formula  space group  case  theory  result
Ti5AlGe2  Cmcm  -  r²SCAN  magnetic moment per atom 0.0 μB per atom
Li2RaBaH6  #123  -  r²SCAN  ε_static (point-charge screening) 13.6
10^18.8 cm⁻³ Na-doped CuGaSe2 from growth at 650 °C, Cu share 1 and anion share 1  -  -  VASP (PBEsol with hybrid band edges)  acceptor binding energy 0.0408 eV; log10 of the compensating charge density in cm⁻³ 19.93; solute supersaturation Δμ -0.0595 eV
Ag3Pd on Pd(111) at a strain of −1.2%, a temperature of 150 °C and a pressure of 100 Pa  -  -  Ours   (PBE)  lowest swap energy with the first subsurface layer 0.14 eV; activation barrier for the O + H reaction 0.73 eV; E_act for OH + H 0.73 eV; log10 of the time to clean the surface in seconds -2.26
ZrO2: monoclinic ZrO2 with 2 H added, structure 88c297  -  -  Ours   (PBEsol)  energy relative to the initial configuration -1.84 eV
RhPdSi2  #14  -  r²SCAN  formation enthalpy -0.7 eV/atom
Ti4W8B16H  Cm  no spin  r²SCAN  V/N 9 Å³/atom
Sc2Ru  #140  NSP calculation  PBE  formation enthalpy -0.4 eV/atom